DFT results

r²SCAN+rVV10 predicts that an uncharged 180° domain wall in an SnS-type monolayer of PbSnSe2 (Sn and Se above, Pb and Se below) (started on a row with an upper metal, two walls per 6 cells) (remark: not checked against measurements; the wall may be at a saddle, and functionals differ widely) has a σ_DW (negative if stripe domains are more stable) of 13.81 meV/Å and a maximum polar displacement between domain walls normalized to the single-domain value of 0.64.
LDA predicts that a neutral 180° wall between polar domains in SnS-structured monolayer SnGeS2 (top Ge–S, bottom Sn–S) (started on a row with an upper metal, two walls per 10 cells) (remark: not checked against measurements; the wall may be at a saddle, and functionals differ widely) has a σ_DW (negative if stripe domains are more stable) of 43.40 meV/Å, a domain-wall width estimated from the steepest between-row gradient of 6.7 Å and a maximum polar displacement between domain walls normalized to the single-domain value of 1.
r²SCAN+rVV10 gives a neutral 180° wall between polar domains in SnS-structured monolayer PbGeSe2 (top Ge–Se, bottom Pb–Se) (started on a row with a lower metal, two walls per 10 cells) (remark: not checked against measurements; the wall may be at a saddle, and functionals differ widely) a σ_DW (negative if stripe domains are more stable) of 62.47 meV/Å, a domain-wall width estimated from the steepest between-row gradient of 3.8 Å and a maximum polar displacement between domain walls normalized to the single-domain value of 1.07.
PBEsol gives a neutral 180° wall between polar domains in SnS-structured monolayer PbGeS2 (top Ge–S, bottom Pb–S) (started on a row with an upper metal, two walls per 6 cells) (remark: not checked against measurements; the wall may be at a saddle, and functionals differ widely) a σ_DW (negative if stripe domains are more stable) of 45.76 meV/Å and a maximum polar displacement between domain walls normalized to the single-domain value of 1.14.
LDA predicts that a charge-neutral 180° DW in monolayer SnS-type GeS (at -2% strain along the armchair axis with the other axis held, started between two rows, two walls per 10 cells) (remark: not checked against measurements; the wall may be at a saddle, and functionals differ widely) has a σ_DW (negative if stripe domains are more stable) of 40.53 meV/Å, a domain-wall width estimated from the steepest between-row gradient of 8.3 Å and a maximum polar displacement between domain walls normalized to the single-domain value of 0.94.
PBEsol predicts that an uncharged 180° domain wall in an NbOI2-type monolayer of NbOClI (Cl above, I below) (started between two pairs of chains, two walls per 4 cells) (remark: not checked against measurements; the wall may be at a saddle, and functionals differ widely) has a σ_DW (negative if stripe domains are more stable) of -0.03 meV/Å, a domain-wall width estimated from the steepest between-row gradient of 4.2 Å and a maximum polar displacement between domain walls normalized to the single-domain value of 0.99.
r²SCAN+rVV10 predicts that an uncharged 180° domain wall in a CuInP2S6-type monolayer of CuGaP2S6 (started between two rows of mobile ions, two walls per 4 cells) (remark: not checked against measurements; the wall may be at a saddle, and functionals differ widely) has a σ_DW (negative if stripe domains are more stable) of -9.82 meV/Å, a domain-wall width estimated from the steepest between-row gradient of 5.1 Å and a maximum polar displacement between domain walls normalized to the single-domain value of 1.01.